Relaxed structures from a DFT study of Zn on Hf's site near the interface of amorphous HfO2 on amorphous InGaZnO4

They can include metastable forms and reference structures, such as a clean host or a free molecule. Learned potentials proposed many of the starting structures, and made any amorphous part.

A periodic cell (Ga40Hf79In40O320Zn41, charge -1, net moment 1 μB), relaxed in HSE06:
520
Lattice="11 11 0 -11 11 0 0 0 26.3517" pbc="T T T"
O 7.951 12.053 0.039
O -4.996 8.386 0.106
O 6.021 8.423 0.084
O -3.159 11.98 0.087
In 1.693 9.321 0.233
In 1.675 20.289 0.214
O 4.288 16.751 0.405
O 4.314 5.735 0.452
O -5.838 11.073 0.481
O 5.168 11.106 0.508
Ga 0.857 4.297 0.705
O -7.607 8.279 0.663
O 3.399 8.284 0.682
Ga 0.871 15.293 0.758
O -0.649 16.544 0.821
In -1.362 2.045 0.926
O -0.611 5.58 0.885
In -1.535 13.112 0.897
Zn -5.777 13.004 1
Zn 5.18 13.034 1.037
O 0.182 7.954 1.122
O 0.154 18.938 1.107
Zn 6.98 7.479 1.531
O -3.352 9.724 1.526
O 7.656 9.754 1.495
O -3.833 5.373 1.647
Zn -4.047 7.449 1.562
O -3.809 16.408 1.661
In -6.186 9.539 1.797
In 4.836 9.55 1.806
O -10.265 10.271 1.848
In -1.309 9.503 1.855
O 0.738 10.271 1.874
In -9.095 12.003 1.883
In -1.308 20.508 1.865
O 0.724 2.776 1.962
O 1.816 5.316 1.997
Zn 7.249 11.579 2.007
In 1.875 12.015 1.97
O 1.818 16.383 1.985
Zn -3.76 11.542 2.071
O 0.846 13.866 2.083
Ga -2.024 5.467 2.21
In 3.601 6.607 2.204
O -7.358 13.142 2.209
Ga -1.998 16.493 2.209
In 3.609 17.596 2.189
O -2.24 7.396 2.303
O 3.633 13.118 2.268
O -2.236 18.427 2.331
Ga 0.618 6.727 2.449
O -4.41 13.394 2.394
O 6.596 13.391 2.394
Ga 0.639 17.778 2.468
O -1.769 3.634 2.632
O -1.765 14.652 2.643
O 9.242 11.83 2.667
O -1.776 11.87 2.666
O -5.665 7.724 2.764
O 5.35 7.726 2.755
O -7.797 10.434 2.83
Zn -4.845 15.214 2.807
Zn 2.96 3.773 2.902
O 3.201 10.399 2.852
Zn 2.903 14.748 2.938
Zn 6.158 15.198 2.887
O 1.949 7.779 3.129
O 1.969 18.829 3.12
O -5.152 10.815 3.405
O 5.861 10.815 3.39
O 4.507 4.891 3.474
O 4.473 15.882 3.458
O -0.557 5.895 3.633
Ga -9.377 9.616 3.57
Ga 1.622 9.575 3.574
O -0.545 16.918 3.618
Zn -6.76 11.918 3.712
Zn 4.243 11.883 3.733
In 0.104 3.824 3.771
Zn 8.118 13.429 3.821
Zn -2.884 13.451 3.832
In 0.084 14.853 3.825
O -0.733 9.275 3.921
O -0.715 20.274 3.93
O -9.788 11.587 4.093
O 1.204 11.583 4.11
O -3.366 5.97 4.518
In -1.907 7.571 4.501
O -3.344 16.962 4.545
In -1.908 18.582 4.518
O 1.991 3.992 4.584
In -0.825 11.356 4.589
In 10.183 11.356 4.59
O 1.971 15.034 4.633
In 5.788 7.146 4.709
In -5.223 7.173 4.726
Ga 6.835 10.357 4.848
Ga -4.166 10.358 4.859
O 3.679 6.839 4.957
O -3.733 8.624 4.989
O 7.261 8.622 4.994
O 6.766 14.259 5.043
O 3.674 17.851 4.952
O -4.205 14.229 5.093
O -0.778 2.622 5.186
O -2.829 11.642 5.249
O 8.167 11.652 5.237
O -0.79 13.628 5.216
O -8.951 9.428 5.431
O 2.032 9.409 5.435
O -7.258 12.68 5.406
O 3.728 12.665 5.414
In 3.619 4.839 5.551
In 3.621 15.858 5.553
Ga -3.759 4.806 5.885
Ga -3.754 15.795 5.905
Ga -8.004 8.028 6.139
Ga 2.994 8.016 6.143
In -8.989 11.606 6.08
In 1.996 11.604 6.096
Zn -5.569 13.139 6.083
Zn 5.419 13.147 6.061
O -5.374 5.616 6.306
O -5.026 11.076 6.338
O 5.971 11.075 6.328
O -5.374 16.608 6.309
O -1.095 7.491 6.445
O -0.056 10.743 6.498
O -1.095 18.487 6.461
O -0.053 21.734 6.492
O -6.262 8.48 6.732
O 4.725 8.483 6.744
Zn 0.368 8.789 6.746
Zn 0.37 19.785 6.753
Ga -0.365 3.042 6.928
Ga -0.369 14.043 6.959
Ga -3.263 11.973 7.091
Ga 7.725 11.975 7.08
O 0.061 4.753 7.432
O -2.684 4.902 7.386
O 1.797 7.422 7.384
O -2.691 15.895 7.419
O 1.804 18.428 7.383
Ga -6.135 10.147 7.482
Ga 4.855 10.155 7.478
O 0.05 15.758 7.454
O 0.996 1.913 7.59
O 3.28 4.518 7.571
Ga -1.242 6.087 7.571
O 0.988 12.912 7.625
O 3.279 15.517 7.569
Ga -1.259 17.09 7.597
Zn -5.449 6.974 7.724
Zn 5.549 6.973 7.718
O -7.878 10.709 7.7
O 3.114 10.721 7.709
O -4.532 13.225 7.735
O 6.461 13.245 7.7
O -1.815 2.172 7.75
O -1.815 13.169 7.784
Zn 1.73 5.613 8.099
O -2.551 10.595 8.084
O 8.44 10.604 8.082
Zn 1.726 16.612 8.094
In -0.616 11.382 8.445
In 10.383 11.387 8.422
O -3.83 7.303 8.703
O 7.174 7.307 8.691
O 0.584 9.543 8.832
O 0.579 20.541 8.834
In -3.206 3.468 8.908
In -3.203 14.458 8.944
O -5.262 10.408 9.047
O 5.727 10.435 9.043
Zn 2.041 2.278 9.136
Zn 2.02 13.273 9.179
Ga 4.195 15.555 9.248
O 4.487 17.453 9.248
Ga 4.205 4.553 9.257
O 4.505 6.451 9.26
O -0.764 6.675 9.314
In -3.45 9.21 9.283
In 7.532 9.215 9.272
Ga -8.644 10.008 9.257
Ga 2.354 10.017 9.269
O -0.778 17.673 9.339
Zn 5.487 12.415 9.449
Zn -5.486 12.395 9.455
O -7.058 13.703 9.534
O 3.922 13.711 9.564
O -7.39 8.919 10.023
O 3.62 8.924 10.004
O -4.893 15.505 10.001
O 6.096 15.505 9.978
O 2.387 5.429 10.107
Ga -0.109 8.328 10.051
O 2.376 16.408 10.114
Ga -0.128 19.34 10.062
O -8.849 11.492 10.263
O 2.145 11.487 10.298
O -3.829 12.981 10.323
O 7.167 12.981 10.271
O -0.912 0.937 10.375
O -0.915 11.914 10.406
In 6.319 6.622 10.547
Ga 3.15 7.159 10.543
Ga 3.136 18.145 10.535
O -2.01 3.985 10.59
In -4.689 6.619 10.55
O -1.723 9.024 10.598
O -1.747 20.041 10.595
O -2.031 14.979 10.659
Ga -1.395 5.707 10.772
Ga -1.402 16.704 10.8
O 1.373 2.784 10.92
O 1.349 13.774 10.969
O 1.381 7.934 11.065
O -4.521 8.794 11.095
O 6.45 8.793 11.078
Ga -6.095 9.849 11.103
Ga 4.894 9.872 11.098
O 1.365 18.91 11.058
O -5.978 11.675 11.286
O 5.019 11.699 11.299
In 8.328 11.701 11.348
In -2.662 11.722 11.413
Zn 0.649 0.666 11.53
In -7.609 12.877 11.547
Ga 1.706 4.433 11.624
O -2.837 6.456 11.607
Zn 0.636 11.676 11.575
In 3.375 12.878 11.59
Ga 1.679 15.438 11.649
O -2.84 17.474 11.618
Zn -4.191 14.414 11.711
Zn 6.785 14.391 11.674
O -6.473 6.752 11.845
O -0.012 5.229 11.883
O 4.54 6.762 11.871
O -0.029 16.233 11.927
O 3.51 3.951 12.121
O 3.45 14.946 12.188
In -1.141 3.277 12.456
In -2.395 8.483 12.541
In -2.423 19.489 12.546
O 0.282 20.984 12.518
O 0.298 10.011 12.591
In -1.147 14.306 12.553
O -6.736 9.446 12.804
O 4.205 9.458 12.778
Ga 4.468 5.252 12.89
O -3.049 13.217 12.934
O 7.954 13.208 12.861
Ga 4.46 16.255 12.872
Ga 1.045 19.364 12.94
Ga 1.052 8.378 12.953
O -2.898 10.543 13.045
O 8.016 10.539 12.972
O 6.178 15.558 13.117
O -0.182 1.625 13.163
O -0.213 12.627 13.24
O -4.805 15.572 13.167
O -0.604 7.523 13.339
O -8.329 12.08 13.311
O 2.008 6.762 13.439
O 2.653 12.096 13.364
O 1.997 17.739 13.426
O -0.619 18.539 13.381
Zn 5.509 8.306 13.473
Zn -5.409 8.361 13.533
O 1.208 3.981 13.565
O 1.125 14.966 13.637
Zn -3.245 5.823 13.692
O -3.734 7.67 13.836
O 7.213 7.682 13.825
Zn -3.27 16.852 13.75
Zn 10.354 10.78 13.938
O -1.595 4.647 13.967
Zn -0.694 10.784 13.99
O -1.639 15.692 14.046
Hf 0.233 5.769 14.112
Zn -7.694 10.399 14.146
Zn 3.273 10.373 14.162
Hf 0.221 16.787 14.169
Hf 1.475 2.194 14.456
Hf 1.45 13.182 14.52
Hf 7.433 12 14.586
O 4.25 5.558 14.71
Hf -3.539 12.025 14.679
O 4.283 16.583 14.694
O 1.88 19.928 14.693
O 1.839 8.914 14.751
O -5.303 13.295 15.097
O 5.667 13.302 15.052
Hf 3.025 18.218 15.206
Hf 2.985 7.191 15.255
O -6.245 8.279 15.343
O 4.706 8.263 15.304
O 8.998 10.932 15.313
O -1.986 10.963 15.427
Hf -5.355 15.274 15.428
Hf 5.668 15.274 15.392
O -10.291 11.386 15.456
O -3.647 5.209 15.627
O 0.7 11.403 15.555
O 6.104 10.88 15.696
O 8.447 13.397 15.664
O 1.65 5.713 15.799
O -4.86 10.874 15.764
O -2.509 13.428 15.76
O -3.689 16.268 15.753
O 1.685 16.768 15.804
O 0.119 2.846 15.901
O -0.791 6.039 15.896
O -8.094 13.676 15.854
O 2.91 13.687 15.877
O -0.749 17.03 15.987
O -7.621 10.824 16.054
O 3.374 10.791 16.067
O 0.152 13.899 16.06
Hf -1.806 4.302 16.172
Hf -1.852 15.359 16.263
Hf -0.983 1.213 16.513
Hf 4.565 12.304 16.523
Hf -0.956 12.223 16.643
Hf -6.435 12.328 16.576
Hf -9.653 9.825 16.681
Hf 1.311 9.766 16.726
O 7.523 8.119 16.835
Hf -5.119 9.073 16.813
Hf 5.843 9.086 16.753
O -3.467 8.036 16.922
O 2.41 7.88 17.13
O -0.178 8.278 17.114
O 2.466 18.927 17.085
O -0.128 19.327 17.077
O -5.691 15.187 17.321
O 5.416 15.299 17.329
Hf 0.61 6.428 17.427
Hf 0.755 17.545 17.447
Hf 1.799 3.367 17.504
O -0.097 4.358 17.645
Hf 1.815 14.348 17.556
O 10.536 10.672 17.713
O -0.51 10.609 17.814
O -0.146 15.339 17.79
O -2.687 4.644 17.926
O -5.882 7.435 17.921
O 5.115 7.452 17.889
O 5.89 12.494 18.034
O -2.744 15.604 18.033
Hf -1.947 19.797 18.041
Hf -1.948 8.745 18.125
O -5.097 12.478 18.102
O -1.658 1.999 18.234
Hf -4.259 6.119 18.164
Hf -4.218 17.176 18.172
O -8.731 10.285 18.342
O -7.509 13.254 18.281
O 3.515 13.291 18.28
O 2.278 10.242 18.359
O -1.694 12.93 18.371
O 2.108 5.172 18.549
O -5.902 9.93 18.543
O 5.111 9.948 18.51
O 7.967 10.438 18.462
O -3.062 10.356 18.55
O 1.087 12.902 18.627
O 2.142 16.149 18.555
O 1.047 2.005 18.668
Hf -7.472 8.502 19.009
Hf 3.559 8.513 19.006
O -0.41 16.971 19.087
O -2.835 18.271 19.102
O -2.881 7.204 19.212
Hf -5.712 14.236 19.21
Hf 5.265 14.219 19.165
Hf -1.173 3.75 19.267
O -0.419 6.181 19.296
Hf -1.292 14.711 19.438
Hf 9.716 11.389 19.587
O -5.205 16.337 19.642
O 1.596 18.717 19.551
O -5.171 5.299 19.694
O 1.676 7.782 19.689
Hf 6.355 11.236 19.729
Hf -1.328 11.34 19.684
Hf -8.435 11.845 19.697
Hf 2.616 11.819 19.681
Hf -4.703 11.215 19.767
O -0.984 20.191 19.827
O -1.009 9.024 19.95
O 6.88 13.53 20.187
O -4.099 13.667 20.272
Hf 1.345 5.776 20.36
O -6.405 12.283 20.407
O 4.615 12.258 20.371
Hf 1.295 16.724 20.387
O -2.374 4.766 20.483
O -6.799 7.563 20.646
O -8.01 9.893 20.59
O 3.03 9.924 20.618
O -10.439 11.19 20.609
O 0.559 11.154 20.633
O -1.266 2.171 20.684
O 0.39 4.049 20.713
O 4.259 7.606 20.655
O 0.441 14.941 20.693
O -2.272 15.78 20.727
O -1.251 13.094 20.807
O -6.855 14.837 20.782
O 4.204 14.795 20.8
Zn -1.838 17.711 20.764
Hf -1.762 6.654 20.899
O -2.929 11.126 20.921
O 8.142 11.116 20.867
Hf 0.809 9.113 21.037
Hf 0.724 20.091 20.987
O 6.028 9.858 21.399
O -8.725 13.017 21.384
O 2.332 12.95 21.388
Hf 4.6 5.725 21.546
O -5.04 9.872 21.451
Hf 4.624 16.7 21.592
O 0.112 17.984 21.609
O 0.131 7.033 21.735
Hf -3.442 3.582 21.755
Hf 0.372 2.219 21.851
O -3.08 7.789 21.884
Hf 0.437 13.133 21.874
Hf -3.446 14.685 21.94
O 2.501 5.933 21.974
O 2.494 16.876 21.963
O -2.961 18.702 21.963
Hf -6.862 9.195 22.248
O -4.617 16.29 22.233
O -4.53 5.205 22.273
Hf 4.209 9.225 22.257
Hf 7.955 9.653 22.307
Hf -6.876 13.338 22.328
Hf 4.173 13.31 22.331
Hf -3.132 9.739 22.407
O 2.036 19.632 22.549
O -0.855 20.532 22.517
O 2.082 8.68 22.596
O -0.951 9.541 22.553
O -2.105 5.537 22.82
O -6.988 11.204 22.834
O 4.121 11.212 22.855
O 6.217 13.431 22.907
O -4.866 13.472 22.969
O -5.965 7.356 23.076
O 5.041 7.412 23.125
O -2.171 2.81 23.15
O 4.081 4.275 23.214
O 4.126 15.252 23.213
O -2.264 13.67 23.339
O -2.468 16.207 23.278
O 0.613 0.809 23.432
Hf 1.515 6.96 23.444
Hf 1.431 17.931 23.392
O 0.437 3.381 23.516
O 0.636 11.731 23.477
O 0.446 14.282 23.546
Hf -3.792 6.686 23.567
Hf -3.83 17.726 23.56
O 8.546 11.082 23.951
O -3.805 8.71 24.11
O 7.213 8.813 24.058
O -2.529 11.007 24.055
Hf -1.302 4.379 24.293
O -7.754 13.081 24.299
O 3.263 13.065 24.304
Hf -0.574 21.386 24.332
Hf -0.626 10.362 24.372
Hf -1.243 15.165 24.387
O -7.09 9.246 24.485
O 3.922 9.277 24.536
Hf 7.451 12.891 24.484
O -0.078 16.984 24.483
O 0.067 6 24.558
O -4.904 11.25 24.571
O 6.145 11.321 24.622
Hf -3.74 12.939 24.621
O 2.911 6.345 24.704
O 2.864 17.349 24.661
O -5.152 5.845 24.894
O 0.601 8.599 24.891
Hf -6.898 11.21 24.859
Hf 4.155 11.23 24.896
O -5.204 16.783 24.89
O 0.596 19.581 24.861
Hf 1.206 2.058 24.974
Hf 1.234 12.952 25.046
Hf 4.022 4.341 25.179
O -2.515 6.344 25.223
Hf 3.943 15.352 25.181
Hf -6.486 7.403 25.298
Hf 4.523 7.416 25.332
O -2.846 3.611 25.413
O -2.717 17.611 25.444
O -5.454 14.026 25.735
O -2.729 14.509 25.716
Hf -3.738 9.964 25.781
Hf 7.307 9.986 25.753
O 5.451 14.143 25.848
Hf -0.908 18.233 25.837
O -0.172 0.768 25.889
O -0.306 3.309 25.922
Hf -0.858 7.231 25.853
O -1.719 9.18 25.892
O -0.221 11.706 25.931
O -1.67 20.273 25.869
O 2.245 3.676 26
O -0.22 14.202 26.013
O 2.229 14.654 26.014
O -8.624 11.342 26.122
Zn -4 15.927 26.148
Zn -4.222 4.724 26.213
O 2.382 11.372 26.152
